{"formula": "TaWCo4", "sg": "F-43m", "case": "spins ferromagnetic", "xc": "DFT-LDA", "remark": "doubtful: it includes the strain energy of another functional's geometry", "ΔE_f [eV/atom]": -0.15}
{"formula": "Ti3InN4", "sg": "Pm-3m", "xc": "SevenNet-l3i5 (machine-learned potential)", "ΔE_f [eV/atom]": -1.02}